Calculated properties

[PBE] Hg4MgS5 (R3m): shear modulus (Hill average) = 16.00 GPa, Young's modulus (Hill average) = 43.48 GPa, elastic constant C11 = 78.51 GPa, elastic constant C12 = 41.01 GPa, elastic constant C13 = 34.63 GPa, elastic constant C33 = 83.23 GPa
[LDA] GaB3P4 (P-43m): shear modulus (Hill average) = 117.8 GPa, Young's modulus (Hill average) = 277.5 GPa, elastic constant C11 = 271.4 GPa, elastic constant C12 = 79.37 GPa, elastic constant C44 = 135.1 GPa, Poisson's ratio (Hill average) = 0.177
[MACE-MPA-0 (machine-learned potential)] Zn3MgSi4N8 (P1): shear modulus (Hill average) = 108.7 GPa, Young's modulus (Hill average) = 272.6 GPa, highest zone-centre vibration of the computed cell = 912.9 cm⁻¹, energy of mixing from ZnSiN2 and MgSiN2 in the Pna21 structure = -2.752 meV/atom, Poisson's ratio (Hill average) = 0.254, longitudinal speed of sound in a polycrystal = 8.735 km/s
[LDA] CuAu-ordered GaInSb2 (remark: doubtful: the k-mesh, or the interpolation on it, may be too coarse): shear modulus (Hill average) = 21.26 GPa, Young's modulus (Hill average) = 56.01 GPa, Poisson's ratio (Hill average) = 0.317, longitudinal speed of sound in a polycrystal = 3.716 km/s, transverse speed of sound in a polycrystal = 1.923 km/s, elastic Debye temperature = 204.2 K
[PET-OMat-S (machine-learned potential)] Ni2GeSi (Pmn21): shear modulus (Hill average) = 56.18 GPa, Young's modulus (Hill average) = 149.7 GPa
[PET-MAD-S 1.6 (machine-learned potential)] Y4P2Se3 (P-43m): shear modulus (Hill average) = 5.97 GPa, Young's modulus (Hill average) = 17.18 GPa, elastic constant C11 = 78.09 GPa, elastic constant C12 = 32.39 GPa, elastic constant C44 = 1.27 GPa, Poisson's ratio (Hill average) = 0.440
[PET-OMAD-S (machine-learned potential)] Sn3GeSi8 (C2): shear modulus (Hill average) = 35.65 GPa, Young's modulus (Hill average) = 91.31 GPa, highest zone-centre vibration of the computed cell = 445.3 cm⁻¹, energy of mixing from GeSi2 and SnSi2 in the I-4m2 structure = 6.877 meV/atom, Poisson's ratio (Hill average) = 0.281, Vickers hardness (empirical estimate) = 5.383 GPa
[MEAM (force field)] MgLi7 (Im-3m): shear modulus (Hill average) = 3.16 GPa, Young's modulus (Hill average) = 8.41 GPa, elastic constant C11 = 9.64 GPa, elastic constant C12 = 7.59 GPa, elastic constant C44 = 6.40 GPa, highest zone-centre vibration of the computed cell = 253.8 cm⁻¹
[PET-MAD-S 1.6 (machine-learned potential)] MoGeSi (I4mm): shear modulus (Hill average) = 163.2 GPa, Young's modulus (Hill average) = 374.1 GPa, elastic constant C11 = 349.1 GPa, elastic constant C12 = 99.28 GPa, elastic constant C13 = 70.54 GPa, elastic constant C33 = 407.0 GPa
[PET-OMat-S (machine-learned potential)] AlGaS3 (R3c): shear modulus (Hill average) = 37.68 GPa, Young's modulus (Hill average) = 99.10 GPa, elastic constant C11 = 153.7 GPa, elastic constant C12 = 69.43 GPa, elastic constant C13 = 51.06 GPa, elastic constant C33 = 154.1 GPa
[bond-order (force field)] Cd4TeSe3 (P-43m): shear modulus (Hill average) = 16.28 GPa, Young's modulus (Hill average) = 43.23 GPa, energy of mixing from CdTe and CdSe in the F-43m structure = 4.681 meV/atom, Poisson's ratio (Hill average) = 0.328, longitudinal speed of sound in a polycrystal = 3.305 km/s, transverse speed of sound in a polycrystal = 1.674 km/s
[MACE-MPA-0 (machine-learned potential)] Mn2PtPdCo2Fe2 (R3m): shear modulus (Hill average) = 57.52 GPa, Young's modulus (Hill average) = 151.4 GPa, elastic constant C11 = 227.8 GPa, elastic constant C12 = 82.78 GPa, elastic constant C13 = 84.79 GPa, elastic constant C33 = 277.5 GPa